Compound & Space group & Theory & Result \\
\hline
SrCdO2 & P4/mmm & MN12-SX & calculated VBM–CBM gap 1.42 eV \\
manganese orthostannate (Mn2SnO4) & Cmmm & hybrid DFT (HSE06) & calculated min. direct gap 3.146 eV; highest spin moment of any atom 4.471 μ_B \\